transition-state theory on r²SCAN+rVV10 run on SiOCH model surface of methylated a-SiO2 (2.8 Si-CH3/nm², 1.4 OH/nm²), reaction O-H* + AlH3(NMe3) → O-AlH2(NMe3)* + H2 (AlH3(NMe3) = trihydrido(trimethylamine)aluminium) at a full inhibitor layer of (dimethylamino)trimethylsilane (bound by SiMe3(NMe2) + H* → SiC3H9* + C2H7N; 0.7 per nm²), 1.45 nm² cell, gas at 10 Pa (remark: not checked against measurements; one patch of a glass that a learned potential made; the slab may have a lower form; with estimated vibrations) finished: log10 of the first-order pre-exponential factor for reaction of the adsorbed species in s⁻¹ at 250 °C = 11.6, common logarithm of the forward reaction rate coefficient (per second, from the adsorbed state) at 250 °C = -0.9
transition-state theory on r²SCAN+rVV10 run on bare Ru(0001) slab, reaction NiCp2 → Ni(C5H5)* + C5H5* (NiCp2 = bis(cyclopentadienyl)nickel) at a full inhibitor layer of (dimethylamino)trimethylsilane (bound by SiMe3(NMe2) → SiC5H14N* + ½ H2; 1.9 per nm²), 1.57 nm² cell, gas at 10 Pa (remark: not checked against measurements; from a constrained structure, not a true saddle; the inhibitors move aside, over an unknown barrier; the top may be a constrained point on the way into the layer; with estimated vibrations) finished: log10 of the first-order pre-exponential factor for reaction of the adsorbed species in s⁻¹ at 250 °C = 12.1, common logarithm of the forward reaction rate coefficient (per second, from the adsorbed state) at 250 °C = 4.4
transition-state theory on r²SCAN+rVV10 run on bare Cu(111) slab, reaction [C12H28NSi]* + HfCp(NMe2)3 → NMe2* + [C12H28NSi]Hf(C5H5)(NMe2)2* (HfCp(NMe2)3 = (cyclopentadienyl)tris(dimethylamido)hafnium) at a full inhibitor layer of (dimethylamino)dimethyl(octyl)silane (bound by SiMe2(nOct)(NMe2) → SiC12H28N* + ½ H2; 1.3 per nm²), 1.48 nm² cell, gas at 10 Pa (remark: not checked against measurements; with estimated vibrations) finished: log10 of the first-order pre-exponential factor for reaction of the adsorbed species in s⁻¹ at 250 °C = 12.7, common logarithm of the forward reaction rate coefficient (per second, from the adsorbed state) at 250 °C = -10.6